DFT results

HfZrO4 (space group Pc), Sc on Hf's site, polar orthorhombic phase, Hf and Zr in alternate (001) planes, charge +1, spin 1, about C1 symmetry, nucleus: Zr with 7 O at 2.10 to 2.24 Å, 2.16 Å from the atom with the most spin by PBEsol on HSE06 geometries (remark: a lower, rearranged state exists; the isotropic part lacks core polarization) -> Zr-91 spin-dipolar hyperfine constant A_dip (A∥ = A_iso + 2A_dip) 0.22 MHz
CH₃CHC* → CH₂CHC* + H* on Ir(100) by harmonic transition-state theory on r2SCAN+rVV10//rev-vdW-DF2 (remark: the same calculation in rev-vdW-DF2 missed its lab check on barriers) -> log10 kf(200 °C) in s⁻¹ 7.1, log10 kf(300 °C) in s⁻¹ 8.0, log10 kf(400 °C) in s⁻¹ 8.7, common logarithm of the rate constant of the back reaction in s⁻¹ per site, at 300 °C and unit coverages 4.3
AlN(0001), with three F for every four top Al atoms, O atom (bonded to H and C, and to Al of the surface; donating an H bond to F) of intact adsorbed acetylacetone (enol), coverage 1.00 per nm² by HSE06 ΔSCF on r2SCAN+rVV10 geometries (remark: its lab check passed, but had no case like this; the slab has an unscreened polarization field; the slab's own field lowers the top's lines by roughly 0.55 eV against the substrate's; a bond of the surface opens) -> O 1s binding energy (referenced to the vacuum level of the adsorbate-free surface, calibrated to one measured line) 540.54 eV
the reaction TaI5* → TaI4* + I* on Al-terminated Al3Ta(110) precovered with 17.2 H per nm², 1.4 nm² cell by r2SCAN+rVV10//rev-vdW-DF2 (remark: the same calculation in rev-vdW-DF2 missed its lab check on clean surfaces' barriers; the surface itself rearranges; the search may have missed a lower arrangement of the layer; may include a further rebuilding of the surface; any barrier to entering the layer is left out) -> Ea,app (from the gas-phase reactant) -2.12 eV